Calculations on YNiGe2 in Cmcm with optPBE-vdW (remark: doubtful: it includes the strain energy of another functional's geometry) yield an enthalpy of formation of -0.68 eV/atom.

With HSE06 hybrid DFT, we obtain for Lu2PdCu in Pmc2_1 an enthalpy of formation of -0.68 eV/atom.

With mBEEF, we obtain for Ta6PdPt in Pm-3 an enthalpy of formation of -0.35 eV/atom.

Experimentally, AlB2 (P6/mmm) has a formation enthalpy of -67 kJ/mol, or -0.231 eV/atom (hexagonal). Calculations on AlB2 in P6/mmm with vdW-DF3-opt2 yield an enthalpy of formation of -0.05 eV/atom.

Calculations on Ni2AuIn in I-4m2 with DFT-LDA (remark: doubtful: it includes the strain energy of another functional's geometry) yield an enthalpy of formation of -0.02 eV/atom.

With r2SCAN+SOC, we obtain for SrAuBi2 in P4/nmm (remark: doubtful: it includes the strain energy of another functional's geometry) an enthalpy of formation of -0.54 eV/atom.

Calculations on Rh3In in Pmmn with r2SCAN+SOC (remark: doubtful: it includes the strain energy of another functional's geometry) yield an enthalpy of formation of -0.18 eV/atom.

Calculations on Mg4HfZr3Cu3AgIn4 in R3m with r2SCAN meta-GGA yield an enthalpy of formation of -0.12 eV/atom.

Calculations on Sr2Cu3Ga4Ge in P-4m2 with WC yield an enthalpy of formation of -0.35 eV/atom.

Calculations on CsRb3Pt2Bi4 in Amm2 with PET-OMat-S (machine-learned potential) yield an enthalpy of formation of -0.32 eV/atom.

Calculations on BaSn2O3 in Pca2_1 with SevenNet-0 (machine-learned potential) (remark: doubtful: it relaxed to a cell whose proportions differ from the given one's by over 8%) yield an enthalpy of formation of -1.86 eV/atom.

With DFT (PBEsol), we obtain for Mn6GeGa in Amm2 an enthalpy of formation of -0.05 eV/atom.

Calculations on HfZrTiPtS8 in P2/m with rev-vdW-DF2 yield an enthalpy of formation of -1.29 eV/atom.

Calculations on RhGeO4 in Cmmm with SevenNet-l3i5 (machine-learned potential) yield an enthalpy of formation of -1.11 eV/atom.

With r2SCAN+rVV10+SOC, we obtain for TaNb4Ti2C7 in R-3m an enthalpy of formation of -0.82 eV/atom.

With MACE-MPA-0 (machine-learned potential), we obtain for Sc5InGaN7 in R3m an enthalpy of formation of -1.35 eV/atom.

Calculations on Pd3Te3Se in Cm with SG4 (remark: doubtful: it includes the strain energy of another functional's geometry) yield an enthalpy of formation of -0.35 eV/atom.

With HSE06 hybrid DFT, we obtain for Hf2CoGe2 in P4/mbm (remark: doubtful: it includes the strain energy of another functional's geometry) an enthalpy of formation of -0.50 eV/atom.

Calculations on Sr5MgSn2O in Cm with MS-PBEl (remark: doubtful: it includes the strain energy of another functional's geometry) yield an enthalpy of formation of -0.89 eV/atom.

Calculations on Ti4FeCoIn2 in P-1 with r2SCAN meta-GGA yield an enthalpy of formation of -0.20 eV/atom.

With r2SCAN meta-GGA, we obtain for Ti5WRu4 in P4/mmm an enthalpy of formation of -0.67 eV/atom.

Calculations on Sn2HgBi2 in P-1 with DFT (PBEsol) yield an enthalpy of formation of 0.01 eV/atom.

With DFT (PBEsol), we obtain for Ta4Mo2C5 in C2 an enthalpy of formation of -0.50 eV/atom.

Calculations on SnGe2Se2Te in P3m1 with DFT (PBEsol) yield an enthalpy of formation of -0.25 eV/atom.

Calculations on Au2ZnAl2 in Pmmn with r2SCAN-L (remark: doubtful: it includes the strain energy of another functional's geometry) yield an enthalpy of formation of -0.29 eV/atom.

With DFT-LDA, we obtain for Nb3MoRu2 in Cmmm (remark: doubtful: it includes the strain energy of another functional's geometry) an enthalpy of formation of -0.20 eV/atom.

Calculations on SrPdSb in P-6m2 with HSE06 hybrid DFT (remark: doubtful: it includes the strain energy of another functional's geometry) yield an enthalpy of formation of -1.05 eV/atom.

Calculations on GaAl3P2As2 in Amm2 with r2SCAN meta-GGA yield an enthalpy of formation of -0.63 eV/atom.

With HSE06 hybrid DFT, we obtain for Mg2Zn3S5 in C2 an enthalpy of formation of -1.21 eV/atom.

Calculations on CaYSeS in R3m with DFT (PBEsol) yield an enthalpy of formation of -2.06 eV/atom.

With DFT (PBEsol), we obtain for InGaAl4P6 in P1 an enthalpy of formation of -0.48 eV/atom.

Calculations on Sc8Pt6SnGe in Fmm2 with PET-OMat-S (machine-learned potential) yield an enthalpy of formation of -1.07 eV/atom.